[one-shot HSE06 on r2SCAN+rVV10 orbitals and geometries] freestanding (111)-oriented cubic Fm-3m ZrO2 thin film with a thickness of 3 cation layers, clean surface, symmetry-constrained (remark: not checked against measurements; keeps its phase only while its symmetry is held; the k-mesh can miss a band edge): average ionization potential of the two surfaces = 7.91 eV, χ (mean of both faces) = 2.55 eV, computed band-gap energy (counting any surface states) = 5.37 eV
[one-shot HSE06 on r2SCAN+rVV10 orbitals and geometries] free-standing (010) slab of monoclinic (P21/c) HfO2 with 6 cation layers, NH3 adsorbed on both faces, 2 per 26 Å² on each (remark: not checked against measurements; sensitive to the arrangement of H; the k-mesh can miss a band edge): average ionization potential of the two surfaces = 5.33 eV, χ (mean of both faces) = 0.65 eV, computed band-gap energy (counting any surface states) = 4.68 eV
[HSE06 on r2SCAN+rVV10 geometries] a free-standing (011) film of 8 cation layers cut from polar orthorhombic (Pca21) Hf0.5Zr0.5O2, polar axis c, Hf and Zr in alternate planes, with 1 × (F⁻ added on the positive face and H⁺ added on the negative face) per 37 Å² cell (remark: this method missed its lab check; sensitive to the arrangement of H; the k-mesh can miss a band edge): IP (bulk VBM, P⁺ surface) = 9.46 eV, bulk-referenced ionization potential of the negatively polarized surface = 6.79 eV